| Compound | Space group | Case | Method | Remark | Result |
|---|---|---|---|---|---|
| MgCoO2 | R-3m | - | MACE-MPA-0 (machine-learned potential) | - | lowest optical phonon at the zone centre (negative if imaginary) 171.2 cm⁻¹ |
| FePt3Co2 | Pmmm | - | WC | doubtful: it includes the strain energy of another functional's geometry | formation energy -0.11 eV/atom |
| MnFeCo2 | No. 44 | (001)-plane biaxial strain: +2.4% | LDA | - | density of states within about 0.2 eV of the Fermi level 0.700 states/eV per atom; mean Fermi velocity 3.419 10⁵ m/s; spin polarisation near the Fermi level -6.80 %; largest spin moment on one atom 3.112 μB |
| LiAgPtSn | No. 216 | - | MACE-MPA-0 (machine-learned potential) | without LO-TO splitting | highest zone-center phonon 291 cm-1 |
| MgSn2CdO4 | No. 6 | - | LDA | - | formation energy -1.73 eV/atom |
| SrCaCu2O4 | P4/mmm | +1% biaxial strain in the (001) plane, other dimensions held | PBEsol | doubtful | mean in-plane stress, positive in tension 4.412 GPa |
| Ti4NbN5 | Immm | - | rSCAN | - | density of states within about 0.2 eV of the Fermi level 0.425 states/eV per atom |
| CdTe (cadmium telluride) | - | shear strain of +4.5% between the [110] and [001] directions | LDA | - | energy relative to the unstrained cell 4.478 meV/atom; shear stress 0.951 GPa |